{"formula": "Cd1 Mg1 O2", "sg": "#59", "xc": "DFT (PBEsol)", "static dielectric constant κ": 20}
{"formula": "Cs1 Na2 S3 Sb1 Se1", "sg": "#8", "xc": "r2SCAN meta-GGA", "static dielectric constant κ": 7}
{"formula": "Cd1 Hg1 Mg2 Se4", "sg": "#82", "xc": "DFT (PBEsol)", "remark": "doubtful", "static dielectric constant κ": 11}
{"formula": "Ag1 O1 Se1 Y1", "sg": "#129", "xc": "DFT (PBEsol)", "remark": "doubtful", "static dielectric constant κ": 26}